DFT results

Calculations on the etch step (*O)2SiF2 + HF(g) + H2O(g) → (*O)SiF3 + *OH + H2O(g) (HF breaking the Si-O back bond, with H2O as the proton's relay) on α-quartz SiO2(0001) with a surface F density of 9.7 nm⁻² (cell area 1.44 nm²) with RPBE//r2SCAN+rVV10 (remark: r2SCAN+rVV10 missed its lab check on barriers; a barrierless path may exist; the saddle may be that of another motion) yield an activation barrier (from the adsorbed state) of 1.23 eV, a transition-state energy (relative to the separated reactants) of 0.99 eV and a reverse barrier (from the adsorbed products) of 0.86 eV.